formula, space group, case, theory, remark, S adsorption energy (r2SCAN) [eV]
cubic ZrRh3B, Pm-3m, -, r²SCAN, −2.62 eV on another face, -3.117
orthorhombic Fe3Ni3Pt2, Pmmm, "(1 1 2) surface, slab: large", r²SCAN, -, -2.09
tetragonal Zr2WSi2, P4/mbm, "(0 0 1) surface, slab: large", r²SCAN, -, -4.27
rhombohedral MgHf2Ni9, R-3m, (0001) surface, r²SCAN, -, -2.76
half-Heusler MgNiBi, F-43m, -, r²SCAN, −1.68 eV on another face, -2.42
NbPdGe, Pnma, "(001) surface, slab: large", r²SCAN, -, -3.218
CuAu II, -, (1110) surface, r²SCAN, -, -1.049
A15 Mo3Si, Pm-3n, -, r²SCAN, −3.44 eV on another face, -2.70